First-principles data

Formula & Case & Functional & Remark & Result \\
\hline
isolated slab with 2 metal-atom layers built from bulk P21/c Hf$_{0.5}$Zr$_{0.5}$O$_{2}$ in the (100) orientation & layered order with Hf and Zr each on every other plane, no surface passivation & r²SCAN+rVV10 & not checked against measurements & surface energy per unit area (mean of both faces) 1.92 J/m2; excess energy over the monoclinic bulk crystal (space group P21/c) 1641.1 meV per cation; magnitude of the vacuum-level step across the film 0.00 eV \\
isolated slab with 6 metal-atom layers built from bulk ferroelectric Pca21 HfO$_{2}$ in the (100) orientation & polar axis ∥ c, surface O-to-F exchange (2 F per O) at a coverage of 2 exchanged O per 25 Å² on each face & PBEsol on r²SCAN+rVV10 geometries & not checked against measurements & surface energy per unit area (mean of both faces, relative to the crystal and free HF and H2O at 0 K) -1.01 J/m2; energy measured from bulk monoclinic (P21/c) and reservoirs of free HF and H$_{2}$O at 0 K -206.7 meV per cation; E$_{rel}$ of the parent crystal (reference: bulk monoclinic P21/c) 60.0 meV per cation; reaction energy ΔE$_{r}$ of the pristine film with HF, releasing H$_{2}$O, per O replaced by 2 F (negative if favourable) -2.088 eV; magnitude of the vacuum-level step across the film 0.00 eV \\
isolated slab with 5 metal-atom layers built from bulk ferroelectric Pca21 ZrO$_{2}$ in the (111) orientation & polarization along c, per 46 Å² cell: 2 H$_{2}$O on each side, 1 H⁺ removed from the positive side and added to the negative side & r²SCAN on r²SCAN+rVV10 geometries & not checked against measurements & surface energy per unit area (mean of both faces, relative to the crystal and free H2O at 0 K) 0.31 J/m2; E$_{rel}$ w.r.t. monoclinic P21/c bulk and H$_{2}$O(g) at 0 K 139.4 meV per cation; E$_{rel}$ of the parent crystal (reference: bulk monoclinic P21/c) 50.0 meV per cation; ΔE$_{ads}$ per cell for H$_{2}$O on the clean film (negative for exothermic adsorption) -5.914 eV \\
I41/amd TiO$_{2}$ (anatase) as a freestanding (100) slab 4 cation layers thick & zero adsorbate coverage & r²SCAN on r²SCAN+rVV10 geometries & not checked against measurements & surface energy per unit area (mean of both faces) 0.73 J/m2; magnitude of the vacuum-level step across the film 0.00 eV \\